DFT-LDA gives rock-salt MgO with 2 Be for Mg in 16 formula units (one quasi-random cell, (001) film at -2% biaxial strain, space group P1) (remark: not checked against measurements) a strain energy relative to the stress-free cell of 13.7 meV per formula unit and a mean in-plane stress (positive if tensile) of -6.5 GPa. DFT-LDA gives anatase-phase TiO2 (P41212 phase, (001) film, biaxial strain of +3%) (remark: not checked against measurements) a strain energy relative to the stress-free cell of 57.9 meV per formula unit and a mean in-plane stress (positive if tensile) of 9.3 GPa. DFT (PBEsol) gives rutile TiO2 with 1 Si for Ti in 8 formula units ((110) film at +2% biaxial strain, space group P1) (remark: not checked against measurements; for one orientation of the dopants) a strain energy relative to the stress-free cell of 35.5 meV per formula unit and a mean in-plane stress (positive if tensile) of 7.9 GPa. DFT (PBEsol) gives Sr-site-substituted SrTiO3 in the perovskite structure (4 Ca per 8 f.u.) (one quasi-random cell, (001) film at +1% biaxial strain, space group Pm) (remark: not checked against measurements; the perovskite cell's tilts and polarity may come from its cation order; for one orientation of the dopants) a strain energy relative to the stress-free cell of 7.6 meV per formula unit. DFT (PBEsol) gives a rutile TiO2 supercell (8 formula units) with 1 Al and 1 Ta substituting for Ti atoms (lowest-energy configuration found, (001) film under -2% biaxial strain, space group Cm) (remark: not checked against measurements) a strain energy relative to the stress-free cell of 28.6 meV per formula unit and a mean in-plane stress (positive if tensile) of -7.6 GPa. DFT-LDA gives anatase TiO2 with 1 Sn for Ti in 8 formula units ((101) film at 0% biaxial strain, space group P-42m) (remark: not checked against measurements) a strain energy relative to the stress-free cell of 0.0 meV per formula unit and a mean in-plane stress (positive if tensile) of 0.0 GPa. DFT-LDA predicts that perovskite-structured LaScO3 ((110)-oriented film under 0% biaxial strain, space group P-1) (remark: not checked against measurements) has a strain energy relative to the stress-free cell of 3.4 meV per formula unit and a mean in-plane stress (positive if tensile) of -0.1 GPa. DFT (PBEsol) gives perovskite-structured LaAlO3 ((111)-oriented film under -2% biaxial strain, space group C2/m) (remark: not checked against measurements) a strain energy relative to the stress-free cell of 59.0 meV per formula unit and a mean in-plane stress (positive if tensile) of -9.4 GPa. DFT-LDA predicts that perovskite-structured SrTiO3 ((111) film coherently strained by +1% in plane, Cc space group) (remark: not checked against measurements) has a strain energy relative to the stress-free cell of 11.7 meV per formula unit and a mean in-plane stress (positive if tensile) of 3.3 GPa. DFT (PBEsol) gives rutile TiO2 with 2 Ti replaced by Al and 1 oxygen vacancy in a supercell of 8 formula units (lowest-energy configuration found, (110) film under +1% biaxial strain, space group Cm) (remark: not checked against measurements) a strain energy relative to the stress-free cell of 9.1 meV per formula unit and a mean in-plane stress (positive if tensile) of 4.6 GPa. r2SCAN+rVV10 gives TiO2 in the rutile structure with Zr occupying 1 of the Ti sites in 8 formula units (Cm phase under +2% (110) epitaxial strain) (remark: not checked against measurements; for one orientation of the dopants; its symmetry isn't settled) a strain energy relative to the stress-free cell of 31.3 meV per formula unit and a mean in-plane stress (positive if tensile) of 7.2 GPa. DFT-LDA gives rutile TiO2 ((101) film strained 25% of the way to the lattice of WO2, space group P21/c) (remark: not checked against measurements; its symmetry isn't settled) a strain energy relative to the stress-free cell of 11.2 meV per formula unit, a mean in-plane stress (positive if tensile) of 4.6 GPa, a strain imposed on the film's plane through the basal lattice constant (positive if tensile) of 1.69 % and a strain imposed on the film's plane through lattice constant c (positive if tensile) of -1.41 %. r2SCAN+rVV10 gives Ti-site-substituted SrTiO3 in the perovskite structure (1 Zr per 4 f.u.) (P4 phase, epitaxially strained in the (001) plane to match SrVO3) (remark: not checked against measurements; for one orientation of the dopants) a strain energy relative to the stress-free cell of 97.2 meV per formula unit, a mean in-plane stress (positive if tensile) of -9.4 GPa and an imposed biaxial strain (positive if tensile) of -3.41 %. r2SCAN+rVV10 gives perovskite-structured GdScO3 ((001)-oriented film under -2% biaxial strain, space group P21/m) (remark: not checked against measurements) a strain energy relative to the stress-free cell of 50.5 meV per formula unit and a mean in-plane stress (positive if tensile) of -6.5 GPa. DFT (PBEsol) gives rutile TiO2 with 2 Ti replaced by Sc and 1 oxygen vacancy in a supercell of 8 formula units (epitaxial (001) film at -2% biaxial strain, lowest in energy of the configurations tested, Imm2) (remark: not checked against measurements) a strain energy relative to the stress-free cell of 22.8 meV per formula unit and a mean in-plane stress (positive if tensile) of -5.7 GPa. r2SCAN+rVV10 gives perovskite SrZrO3 ((001) film at -3% biaxial strain, space group P21/m) (remark: not checked against measurements) a strain energy relative to the stress-free cell of 121.1 meV per formula unit and a mean in-plane stress (positive if tensile) of -9.3 GPa. DFT (PBEsol) predicts that anatase-type TiO2 with Hf occupying 1 of the Ti sites in 8 formula units (Cm phase under -2% (101) epitaxial strain) (remark: not checked against measurements) has a strain energy relative to the stress-free cell of 22.5 meV per formula unit and a mean in-plane stress (positive if tensile) of -4.9 GPa. DFT-LDA predicts that r-TiO2 (rutile phase) ((101) film at 25% of the full misfit strain on RhO2, space group P21/c) (remark: not checked against measurements) has a strain energy relative to the stress-free cell of 1.0 meV per formula unit, a mean in-plane stress (positive if tensile) of -1.5 GPa, a strain imposed on the film's plane through the basal lattice constant (positive if tensile) of -0.68 % and a strain imposed on the film's plane through lattice constant c (positive if tensile) of 1.21 %. r2SCAN+rVV10 predicts that perovskite-structured CaZrO3 ((001) film, 0% biaxial epitaxial strain, Pnma) (remark: not checked against measurements) has a strain energy relative to the stress-free cell of -0.1 meV per formula unit and a mean in-plane stress (positive if tensile) of 0.0 GPa. r2SCAN+rVV10 predicts that perovskite-structured PbTiO3 ((001) film at +2% biaxial strain, space group Amm2) (remark: not checked against measurements) has a strain energy relative to the stress-free cell of 53.3 meV per formula unit and a mean in-plane stress (positive if tensile) of 2.9 GPa. DFT (PBEsol) gives RP-phase Ba3Zr2O7 ((001) film at +2% biaxial strain, space group Cmcm) (remark: not checked against measurements) a strain energy relative to the stress-free cell of 120.4 meV per formula unit and a mean in-plane stress (positive if tensile) of 4.9 GPa. DFT (PBEsol) predicts that r-TiO2 (rutile phase) (P1 phase, epitaxially strained in the (101) plane to match MoO2) (remark: not checked against measurements) has a strain energy relative to the stress-free cell of 83.5 meV per formula unit, a mean in-plane stress (positive if tensile) of 9.2 GPa, a strain imposed on the film's plane through the basal lattice constant (positive if tensile) of 5.49 % and a strain imposed on the film's plane through lattice constant c (positive if tensile) of -5.65 %. DFT-LDA gives Sr-site-substituted SrTiO3 in the perovskite structure (1 Ba per 4 f.u.) ((110) film, +2% epitaxial strain, Pm phase) (remark: not checked against measurements; for one orientation of the dopants) a strain energy relative to the stress-free cell of 46.9 meV per formula unit and a mean in-plane stress (positive if tensile) of 6.1 GPa. r2SCAN+rVV10 predicts that rutile TiO2 with 2 Ti replaced by Al and 1 oxygen vacancy in a supercell of 8 formula units (lowest-energy arrangement considered, (101) film with in-plane lattice parameters fixed to those of RuO2, SG P1) (remark: not checked against measurements) has a strain energy relative to the stress-free cell of 2.9 meV per formula unit, a mean in-plane stress (positive if tensile) of -1.3 GPa, a strain imposed on the film's plane through the basal lattice constant (positive if tensile) of -1.49 % and a strain imposed on the film's plane through lattice constant c (positive if tensile) of 5.16 %.